Simulation summary

Formula  Case  Functional  Oxygen 2p content of the orbital vacated by vertical electron removal [%]  Hydrogen 1s content of the orbital vacated by vertical electron removal [%]  Carbon 2p content of the orbital vacated by vertical electron removal [%]  RMS radius of the orbital vacated by vertical ionization [Å]
gaseous Hf(OMe)4(thf)  name: tetramethoxo(tetrahydrofuran)hafnium  ωB97M-V//ωB97X-D3(BJ)  79  14  6  2.3